crystal & symmetry & case & method & remark & theoretical widest gap near the Fermi level [eV] & theoretical gap between filled and empty levels [eV] \\
\hline
α-SrSiO3 & C2/c & - & r2SCANh & - & 6.176 & 6.176 \\
CrIn$_2$TeO$_8$ & Cmmm, #65 & Br on the O site (next to 1 Cr), 1 in every 16 substituted & r2SCANh & doubtful & 1.007 & 1.007 \\
W$_{2}$S$_{3}$Se & No. 44 & - & HSE06+D3(BJ) & - & 1.398 & 1.398 \\
glaserite-type Rb3LuP2O8 & - & - & HSE06 & - & 6.553 & 6.553 \\